DFT results

- RuSi2 (ruthenium silicide) (C2/m): r²SCAN D_calc 6.25 g/cm³, signed distance to the hull of all other phases (positive above) 73 meV per atom, cohesive energy 5.70 eV atom⁻¹, DOS at E_F 0.16 per eV per atom
- Rb4BaI6 (rubidium barium iodide) (R-3c): r²SCAN+rVV10 D_calc 3.91 g/cm³, signed distance to the hull of all other phases (positive above) 38 meV per atom, cohesive energy 3.08 eV atom⁻¹
- schneiderhöhnite (Fe4As5O13): r²SCAN+U D_calc 4.44 g/cm³, signed distance to the hull of all other phases (positive above) -10 meV per atom [lab value: density = 4.3 g/cm³ (schneiderhöhnite, measured specific gravity)]
- K2Cu2ThS4 (potassium copper thorium sulfide) (C2/m): r²SCAN D_calc 4.51 g/cm³, signed distance to the hull of all other phases (positive above) 1 meV per atom, cohesive energy 4.45 eV atom⁻¹
- K2NaInP2 (Ibam): r²SCAN D_calc 2.81 g/cm³, signed distance to the hull of all other phases (positive above) -51 meV per atom, cohesive energy 2.58 eV atom⁻¹ [lab value: K2NaInP2 (phase not stated): density = 2.813 g/cm³ (orthorhombic, X-ray density)]
- IrWO6 (iridium tungsten oxide) (P21/c): r²SCAN D_calc 7.66 g/cm³, signed distance to the hull of all other phases (positive above) 113 meV per atom, cohesive energy 5.42 eV atom⁻¹, DOS at E_F 0.15 per eV per atom
- ZnSe (zinc selenide): r²SCAN D_calc 5.27 g/cm³, signed distance to the hull of all other phases (positive above) -527 meV per atom, cohesive energy 2.85 eV atom⁻¹ [lab value: density = 5.266 g/cm³ (cubic, 300 K), cohesive energy = 2.58 eV per atom (heats of formation)]
- Rh7Sb (rhodium antimonide) (Fm-3m): r²SCAN D_calc 12.14 g/cm³, signed distance to the hull of all other phases (positive above) 18 meV per atom, cohesive energy 5.20 eV atom⁻¹, DOS at E_F 1.03 per eV per atom
- ThNiCu intermetallic (Pmma): r²SCAN D_calc 10.49 g/cm³, signed distance to the hull of all other phases (positive above) 0 meV per atom, cohesive energy 5.13 eV atom⁻¹, DOS at E_F 0.64 per eV per atom
- Rh2As (rhodium arsenide) (Pnma): r²SCAN D_calc 10.83 g/cm³, signed distance to the hull of all other phases (positive above) 111 meV per atom, cohesive energy 4.99 eV atom⁻¹, DOS at E_F 0.67 per eV per atom
- Ag2ZnIn2S5 (silver zinc indium sulfide) (C2221): r²SCAN D_calc 4.75 g/cm³, signed distance to the hull of all other phases (positive above) 14 meV per atom, cohesive energy 3.31 eV atom⁻¹
- NiAs-type vanadium phosphide (P63/mmc): r²SCAN+rVV10 D_calc 4.91 g/cm³, signed distance to the hull of all other phases (positive above) -59 meV per atom, cohesive energy 5.17 eV atom⁻¹, DOS at E_F 0.38 per eV per atom [lab value: density = 4.993 g/cm³ (X-ray)]